Calculated properties

## Mo(NH)F<sub>4</sub> adsorbed on the Mo/N-terminated (001) surface of β-Mo<sub>2</sub>N
rev-vdW-DF2 results
shortest Mo-Mo bond length at the adsorbate/surface interface: 2.82 angstrom
shortest F–Mo bond length between adsorbate and surface: 2.07 angstrom
shortest N–Mo bond length between adsorbate and surface: 2.03 angstrom
d<sub>max</sub>(Mo-F) within the adsorbate: 2.13 angstrom
Mo–N bond length in the adsorbate: 1.85 angstrom
N–H bond length in the adsorbate: 1.03 angstrom